First-principles data

At the r2SCAN+rVV10 on rescaled rev-vdW-DF2 geometries level, N occupying a subsurface interstitial site under the tetragonal MoSi2(110) surface with mixed Mo/Si termination (1.9 N atoms/nm², most stable site up to 2.15 Å deep) (remark: the same calculation in rev-vdW-DF2 missed its lab check on pure metals; a host atom moved far off its site) shows an E_abs = E(host + N) − E(host) − [E(NH3, gas) − 3/2 E(H2, gas)] of 1.97 eV and a ΔE vs. N(ads) of 2.43 eV.
According to BEEF-vdW on rescaled rev-vdW-DF2 geometries, carbon interstitial in the subsurface region of Ti(0001) (1.9 C atoms/nm², most stable site 2.15 to 4.3 Å deep) (remark: the same calculation in rev-vdW-DF2 missed its lab check on pure metals; magnetic, but relaxed without spin) has an E_abs(C) relative to gas-phase CH4 minus 2 H2 (negative = energetically favorable) of -0.51 eV and a ΔE vs. C(ads) of -1.07 eV.
According to RPBE on rescaled rev-vdW-DF2 geometries, subsurface interstitial S under the Si-terminated PtSi(011) surface (axes b < a < c, 1.3 S atoms/nm², most stable site 2.37 to 4.73 Å deep) (remark: the same calculation in rev-vdW-DF2 missed its lab check on pure metals; metastable, as a structure with a displaced host atom lies lower) has an E_abs(S) relative to gas-phase H2S minus H2 (negative = energetically favorable) of 3.73 eV and a ΔE vs. S(ads) of 4.34 eV.
At the r2SCAN+rVV10 on rescaled rev-vdW-DF2 geometries level, interstitial F in the subsurface of Si-terminated IrSi(011) (axes b < a < c, 1.3 F atoms/nm², most stable site 2.15 to 4.3 Å deep) (remark: the same calculation in rev-vdW-DF2 missed its lab check on pure metals; a whole plane shifted sideways, so it may depend on the slab's size) shows an energy of absorption per F atom from HF gas, releasing ½ H2 gas (negative for exothermic uptake) of 2.96 eV and a ΔE vs. F(ads) of 4.78 eV.
At the RPBE on rescaled rev-vdW-DF2 geometries level, interstitial C beneath the Si-terminated (011) surface of MnP-type RhSi (axes b < a < c, 1.3 C atoms/nm², most stable site 2.15 to 4.3 Å deep) (remark: the same calculation in rev-vdW-DF2 missed its lab check on pure metals; a whole plane shifted sideways, so it may depend on the slab's size) shows an E_abs(C) relative to gas-phase CH4 minus 2 H2 (negative = energetically favorable) of 4.30 eV and a ΔE vs. C(ads) of 1.16 eV.
According to r2SCAN+rVV10 on rescaled rev-vdW-DF2 geometries, an interstitial N impurity in the subsurface of Rh(211) (stepped) (1.4 N atoms/nm², most stable site up to 2.15 Å deep) (remark: the same calculation in rev-vdW-DF2 missed its lab check on pure metals; the slab may have a lower magnetic state) has an E_abs = E(host + N) − E(host) − [E(NH3, gas) − 3/2 E(H2, gas)] of 1.49 eV and a ΔE vs. N(ads) of 1.36 eV.